Computed values

Crystal	Symmetry	Theory	Remark	Net moment [μB/atom]	observed
2H-TaSe2	-	r2SCAN+rVV10	-	0.00	-
Ge2N3H	Cmc21, No. 36	r2SCAN	-	0.00	-
Cu2SnSe2S	Cc, No. 9	r2SCAN	-	0.00	-
Zr3Te2S4	C2/m	HSE06	-	0.00	-
SrZnFe(PO4)2	P-1, No. 2	HSE06	the magnetic order is undecided	0.00	-
CdGa4Bi4S	R3m, No. 160	r2SCAN+rVV10	-	0.00	-
Zr2TaFe8Al	R3m, No. 160	r2SCAN	-	1.27	-
Bi3Se4	R-3m, No. 166	rev-vdW-DF2	-	0.00	-
ScInN2	Pmma	r2SCAN	-	0.00	-
Ca6MnO8	Fm-3m, No. 225	r2SCAN	-	0.00	-
B2 FeSi	-	r2SCAN	-	0.00	FeSi (phase not stated): saturation moment per atom = 0.1 μB (5 K, disordered alloy, per Fe atom, magnetisation measurements)
Zn2GeTe4	I-42m, No. 121	r2SCAN	-	0.00	-
MgZrN2	P63/mmc, No. 194	r2SCAN	-	0.00	-
Ca3SiO5	I4/mcm, No. 140	r2SCAN	-	0.00	-
MgZr5N6	C2/m	PBEsol	-	0.00	-
La16OsO16Se3S8	Cm	r2SCAN	the magnetic order is undecided	0.05	-
Cu2CdSnTe2Se2	Fmm2, No. 42	r2SCAN	-	0.00	-
BiInTe	Pnma	r2SCAN+rVV10	-	0.00	-
Sc2O3	R-3c, No. 167	HSE06	-	0.00	-
BiSb3Se6	R3m, No. 160	r2SCAN	-	0.00	-
BaSr2O3	Immm	r2SCAN+rVV10	-	0.00	-
NiGa5	I4/mcm	PBEsol	-	0.00	-
DySbTe3	R3m	HSE06+D3	4f moments left out	0.00	-
TiTa5C4	C2/m	r2SCAN	-	0.00	-